First-principles data

| Crystal | Space group | System | Theory | Remark | Hole mass (harmonic mean over directions) [m_e] |
|---|---|---|---|---|---|
| hexagonal LiBaAs | P-6m2 | at p = 1 GPa | PBEsol | - | 0.127 |
| tetragonal CsNaS | P4/nmm | at p = 0.5 GPa | r²SCAN | - | 1.296 |
| cubic strontium fluoride | Fm-3m | - | PBEsol | - | 2.114 |
| cubic barium stannate | - | at p = 10 GPa | r2SCAN+D3(BJ) | doubtful | 0.981 |